Computed values

* fluorinated α-Al2O3 (0001) surface with an F coverage of 10.2 nm⁻², ligand transfer F* + Al(CH3)3 → CH3* + AlF(CH3)2, which hands CH3 to a top Al atom (originally bonded to 2 O and 2 F), in-plane supercell area: 1.37 nm2: r2SCAN+rVV10 (remark: not checked against measurements; the starting site has a lower form) energy of the deepest minimum found relative to the separated reactants -2.44 eV, reaction energy from the deepest bound state found to the separated products 2.00 eV
* 2H-WSe2 (P63/mmc) with Zr on 4.17% of the W sites (6.7×10²⁰ cm⁻³), bulk layered crystal, periodic array of neutral dopants, at the undoped r2SCAN+rVV10 lattice, no spin-orbit coupling: r2SCAN on r2SCAN+rVV10 geometries (remark: not checked against measurements) Ec(0.25 of K→H) − E_CBM in the undoped host 0.255 eV, doping-induced change in the energy of the electron valley at 0.25 along the K→H line above the conduction band edge 0.020 eV, depth of the valence valley at K below the valence band edge in the undoped host 0.225 eV, doping-induced change in the depth of the K valence valley below the VBM -0.051 eV
* gas-phase electron-impact dissociative ionization GeCl4(NH3) + e⁻ → Cl⁺ + GeCl3(NH3) + 2e⁻: CCSD(T)//ωB97X-D3(BJ) (remark: not checked against measurements) thermochemical threshold at 0 K 16.35 eV
* 2H-MoS2, Ti_Mo–Cl_S, 2H polytype, at the measured lattice, charge -1, atom: Mo with 5 S at 2.38 to 2.40 Å and 1 Cl at 2.47 Å, 2.5 Å from the defect: r2SCAN ΔSCF (remark: such values missed their lab check, which had only other elements) binding-energy shift of the Mo 3d photoemission peak from its position in the defect-free material -0.40 eV, initial-state component of the molybdenum 3d XPS chemical shift, referenced to the defect-free host -0.36 eV, final-state contribution to the Mo 3d core-level shift relative to the perfect crystal -0.04 eV
* hydroxylated monoclinic HfO2 (-111) facet with 2.3 terminal OH and 2.3 μ-OH groups per nm², Hf atom (bonded to 4 O, and to 2 O of the surface) of intact adsorbed Hf(OtBu)4, adsorbate coverage of 0.57 per nm²: HSE06 ΔSCF on r2SCAN+rVV10 geometries (remark: its lab check passed, but had no case like this; its calibration, in a metal, may not carry over; less sure for a transition metal in a compound) binding energy Eb of the hafnium 4f7/2 level with respect to the vacuum level of the surface without adsorbates (calibrated to one measured line) 21.38 eV
* Mg diffusion along the Σ13 (320)[001] symmetric tilt grain boundary in fcc Cu: RPBE (remark: the same calculation in r2SCAN missed its lab check) energy of substitutional Mg relative to the lowest-energy Mg configuration there 0.00 eV, ΔE(Mg_Cu–V_Cu) vs. the lowest-energy Mg configuration there 0.15 eV, relative energy of the Mg interstitial or interstitialcy, referenced to the most stable Mg state there 0.16 eV
* clean wurtzite ZnO(10-10), ordered monolayer of the carboxylic acid C12H24O2 (R-COOH → RCOO* + H*, R = undecyl, H* on a surface anion), 3.98 × 10¹⁴ molecules/cm², 2 per cell: r2SCAN+rVV10 on rev-vdW-DF2 geometries (remark: not checked against measurements) monolayer formation energy per molecule from the uncoated substrate and the vapor (negative values favorable) -3.07 eV
* BAs (space group F-43m) doped with 5.7×10²⁰ cm⁻³ Ge occupying 1.56% of the B sublattice, neutral dopants in a periodic supercell, undoped r2SCAN lattice parameters, without SOC: TASK on r2SCAN geometries (remark: not checked against measurements) retained spectral weight (unfolded band, Fermi surface) 70 %, proportion of the band's wavefunction weight on Ge sites at E = EF 7.3 %, percentage contribution of the replaced atom to the undoped band at the Fermi level 0.7 %
* cluster of 6 Zn atoms on the clean β-Mo2N(001) surface, most stable structure located, not reacted with the substrate: DFT (PBEsol) (remark: the same calculation in r2SCAN+rVV10 missed its lab check) binding energy per atom relative to isolated adatoms (positive = bound) 0.09 eV, energy required to detach a single atom from the cluster onto the bare surface as an isolated adatom -0.09 eV, energy per atom relative to the bulk metal -0.28 eV, average energy per atom needed to remove all atoms of the cluster from the surface to vacuum as free atoms 1.87 eV, energy required to break up into separate 4- and 2-atom clusters on the surface 0.81 eV, energy required to break up into separate 3- and 3-atom clusters on the surface 0.77 eV
* zirconium silicide (ZrSi2) [Cmcm], platinum diffusion via vacancies, substitutional on the Si site, bound to V_Si, lattice parameters c < a < b: RPBE on r2SCAN geometries (remark: not checked against measurements; activation energies built on it missed their lab check) energy barrier for migration parallel to [001] 1.64 eV, upper bound on the migration barrier within the (010) plane 1.67 eV, Em (3D), upper bound 2.13 eV, highest saddle-point energy for solute jumps, relative to the most stable solute–vacancy pair 1.47 eV
* Mn_4 on clean RuAl(110), most stable structure located, not reacted with the substrate: RPBE (remark: the same calculation in r2SCAN+rVV10 missed its lab check; a larger cell may hold a lower, longer shape) binding energy per atom relative to isolated adatoms (positive = bound) 0.07 eV, energy required to detach a single atom from the cluster onto the bare surface as an isolated adatom 0.01 eV, average energy per atom needed to remove all atoms of the cluster from the surface to vacuum as free atoms 3.03 eV, energy required to break up into separate 2- and 2-atom clusters on the surface 0.02 eV
* Ta(NtBu)(NEt2)3 adsorbed on Si(111), with one Cl on each top Si atom, molecular adsorbate, areal density 0.65 nm⁻²: r2SCAN+rVV10 (remark: the gap nearly closes, so it's sensitive to the cell and method) smallest interatomic distance between non-bonded adsorbate H and surface Cl atoms 2.72 Å, largest Ta-N bond length change upon adsorption -0.012 Å
* β-Si3N4(0001) functionalized with NH2 at 6.0/nm² and NH at 6.0/nm², band of the scissor of NH2 bonded to Si (one mode per cell) at the reacting site before the step N-HfCl3* + N2H4 → N-HfCl2(NHNH2)* + HCl (earlier: HfCl4 binds at N-H and loses Cl as HCl), slab model with a cell area of 1.5 nm²: DFT (PBEsol) (remark: not checked against measurements; rough, from few k-points) absolute IR intensity A per cell (E ∥ surface, both directions summed) 12 km/mol
* a-InGaZnO (In:Ga:Zn = 5:1:6), Zn atom (bonded to 4 O; 2.31 Å from the defect) at interstitial H (charge -1; as a hydroxyl; nearest metals Zn at 2.3 Å, Zn at 2.6 Å, In at 2.7 Å, In at 2.9 Å and In at 2.9 Å): r2SCAN meta-GGA (remark: not checked against measurements; a learned potential made the glass; it may ionize in a larger cell; metals trap two of the electrons, and in HSE06 such forms are almost never as stable as charge +1; includes a lasting rearrangement of the glass; without the cell's charged background, about 0.2 eV higher per unit of positive charge; with the core hole its sign may differ) initial-state Zn 1s core-level binding energy shift relative to the Zn average in the defect-free film 0.03 eV, Zn 1s binding energy shift in the initial-state approximation, relative to the same atom without the defect -0.21 eV
* cubic O3Sc2, Be_Sc center, at the 24d position, 6 × O at ⟨d⟩ = 2.12 Å: HSE06 hybrid DFT (remark: a further charge may be stable; not checked against measurements) maximum stable charge state 3 e, lowest charge state that is stable -1 e
* porous low-k organosilicate glass (SiCOH) with two methyl groups per three Si atoms (simulated as Si27C18O45H54), reaction Si-O + CH3OH → Si-OCH3 + H-O of one molecule with one Si-O bond, for one 1.61 Å Si–O bond chosen for its low-energy transition state, attacked Si coordinated by 4 O, leaving O by 2 Si, Si–O–Si angle 148°: PBE0-D3(BJ) on r2SCAN+rVV10 geometries (remark: the glass is a bond-switching model) calculated gamma-point energy gap of the simulation cell before exposure to the molecule 7.77 eV, calculated supercell band gap at Γ with the unreacted molecule nearby 6.64 eV, calculated gamma-point energy gap of the simulation cell at the TS geometry 7.60 eV, calculated Γ-point band gap of the product supercell 7.69 eV
* α-cristobalite SiO2(101) with 4.9 single silanols per nm², reaction O-VO(OiPr)2* → O-VHO(OiPr)* + Me2C=O (β-hydride elimination; following O-H* + VO(OiPr)3 → O-VO(OiPr)2* + iPrOH; the grafted V is bonded to one O of the surface), 1.63 nm² cell: rev-vdW-DF2//r2SCAN+rVV10 (remark: not checked against measurements) reaction energy to the separated products 2.44 eV, ΔE_rxn (separated products, best site found) 2.28 eV, ΔE_rxn (adsorbed products, before desorption) 1.66 eV, desorption energy of the gaseous product 0.78 eV
* amorphous indium zinc oxide (1:3 In:Zn) with one O replaced by Cl: DD-PBE0 (remark: a learned potential made the glass; not checked against measurements; a lower hop is often missed; one hop doesn't show how mobile it is) SD of the lowest hop barrier over sites, Cl hopping at charge +1 0.84 eV
* O-deficient site (V_O) with added H close to the a-HfO2/a-InGaZnO4 interface, a-InGaZnO4 side of interface 2, d = 2.0 Å: HISS (remark: one site in one model; a metastable level in HSE06; the glass itself may hold the carrier; the passivant doesn't stay bonded at the defect; its depth differs with its charge; the same calculation in HSE06 missed its lab check) trap energy ET − EV for the +2/+1 transition, with respect to the a-InGaZnO4 valence band 2.83 eV
* a-LaAlO3, reaction Al-O + HF → Al-F + H-O of one molecule with one Al-O bond, one bond selected for low product energy, r = 1.76 Å, CN(attacked Al) = 4 O, CN(leaving O) = 2 Al + 1 La, angles to the bond at the leaving atom 95° and 121°: PBE0-D3(BJ) on r2SCAN+rVV10 geometries (remark: a learned potential made the glass) calculated gamma-point energy gap of the simulation cell before exposure to the molecule 6.00 eV
* elementary step Si3H8* → SiH3SiH2SiH2* + H* on the Si termination of NbSi2(10-12) at 16.3 nm⁻² F precoverage, periodic surface cell of 1.53 square nanometres: optB88-vdW//rev-vdW-DF2 (remark: the same calculation in rev-vdW-DF2 missed its lab check on clean surfaces' barriers; the surface itself rearranges; the layer rearranges into a lower form than its reference; it may split as it lands; the layer has a lower arrangement that the search missed; the barrier may be far too high, as the path may not begin at the reactant's lowest pose; counts from the reactant's rearranged layer; the top may be too high, as its layer is in a higher form than the reactant's; may include a further rebuilding of the surface) activation energy from the adsorbed reactant 2.18 eV
* additional Cl atom in a-Ti42C17N41, mean of per-cell values, not corrected for tunneling: r2SCAN + harmonic transition-state theory (remark: not checked against measurements; the glass itself settled at a saddle, which makes this unsure; mostly host atoms move at a saddle, so the prefactor is poor; a site's energy may be too low, if the glass itself settled; a most stable site has a host atom moved to another place, and a lower one may have been missed; an unconverged hop may be higher; leaves out a cell with no converged saddle; for H in metallic glasses such barriers are mostly above the measured ones; a learned potential made the glass; may be off by several orders of magnitude) lg(D/(m²·s⁻¹)) at 25 °C -85.5, lg(D/(m²·s⁻¹)) at 100 °C -69.8, lg(D/(m²·s⁻¹)) at 400 °C -41.9
* N_O-F complex near the a-HfO2/a-In2O3 interface, a-In2O3 side of interface 1, d = 5.5 Å: HISS (remark: one site in one model; includes a wider rearrangement of the stack; a lower state of another sort isn't counted; an unsure charge correction; not checked against measurements) energy released on binding a free F atom, with the Fermi level at the conduction-band minimum of amorphous In2O3 3.96 eV
* a-InGaO (In:Ga = 3:1), Ga atom (bonded to 4 O at 1.82 to 1.87 Å), defect-free, melt-quenched sample 6: r2SCAN meta-GGA (remark: such values missed their lab check; a learned potential made the glass) ⁷¹Ga NMR quadrupolar coupling parameter C_Q -6.0 MHz, ηQ 0.75